Calculated properties

When the Cd(Zn) defect in Al2 Te4 Zn1 (space group P-42m, #111) (1 in 4) is calculated with MS1, the theoretical largest E_g near the Fermi energy is 1.968 eV and the theoretical energy gap between occupied and unoccupied states is 1.968 eV.
We ran r2SCAN+SOC on Ag2 Ga1 Sn1 Sr1(010) surface (space group Imm2, #44) (4.5 Å film) and found that its surface energy σ is 0.79 J m⁻².
When the Lu(Ac) defect in Ac1 O1 P1 Zn1 (space group R-3m, #166) (1 in 8) is calculated with HSE06, the theoretical largest E_g near the Fermi energy is 1.825 eV and the theoretical energy gap between occupied and unoccupied states is 1.825 eV.
When a neutral Rh vacancy (site 2 of 3) in Rh3NiAl6 (space group P3m1) (30-atom cell, from the pure elements) is calculated with HSE06 (remark: doubtful: it includes the strain energy of another functional's geometry), the defect formation enthalpy ΔH_f is 2.56 eV.
When the neutral Te(i) defect in Cl3 Rh1 Te6 (space group R-3c, #167) (40-atom cell, from the pure elements) is calculated with HSE06+D3(BJ) (remark: doubtful: it includes the strain energy of another functional's geometry), the defect formation enthalpy ΔH_f is 0.72 eV.
We ran r²SCAN on O6 Sc2 V1 Zn1 (space group P1, #1) and found that its lattice parameter a is 5.157 angstrom, its lattice parameter b is 5.196 angstrom and its lattice parameter c is 5.539 angstrom.
We ran PBEsol on Al3 Ga1 P3 Sb1 (space group Amm2, #38) and found that its volume per atom is 22.3 Å3/atom.
We ran PBEsol on a neutral Pt vacancy (7-fold site) in La3Rh2Pt7 (space group C2/m) (36-atom cell, from the pure elements) and found that its defect formation enthalpy ΔH_f is 2.44 eV.
When a neutral Ta vacancy in Ta4CoAl (space group P4/mcc) (24-atom cell) is calculated with r²SCAN, the maximum change in position of a host atom is 0.411 angstrom.
When the Si(Ir) defect in A15 Nb3Ir (25% Si) is calculated with PBEsol+DMFT, the maximum PM-phase persistent d-shell moment is 0.109 μ_B and the maximum equal-time d-shell moment is 1.726 μ_B.
We ran TASK on an isolated sheet of H2 S2 Se1 Th2 (space group R-3m, #166) (1 layer) and found that its E_vac − E_VBM is 7.67 eV.
When the (010) surface of Bi2AsS2 (space group C2/m) (6.1 Å film) is calculated with HISS (remark: doubtful: it includes the strain energy of another functional's geometry), the surface energy σ is 0.57 J m⁻².